Computed values

3C-silicon carbide (space group F-43m), substitutional Se on the C site, charge +1, 1 unpaired electron, no free-carrier scattering, 1e20 defects/cm³
functional: HSE06 (partly with r2SCAN force constants) + T-matrix and Boltzmann transport
remark: the same calculation in r2SCAN missed its lab check on dopants that give free carriers; leaves out scattering by the defect's spin or reorientation
average inverse relaxation time for phonon-defect scattering at 2 THz (mass term only): 0.44 ns⁻¹
average inverse relaxation time for phonon-defect scattering at 3 THz (mass term only): 3.0 ns⁻¹
average inverse relaxation time for phonon-defect scattering at 4 THz (mass term only): 15 ns⁻¹
average inverse relaxation time for phonon-defect scattering at 6 THz (mass term only): 240 ns⁻¹
average inverse relaxation time for phonon-defect scattering at 8 THz (mass term only): 110 ns⁻¹
average inverse relaxation time for phonon-defect scattering at 12 THz (mass term only): 60 ns⁻¹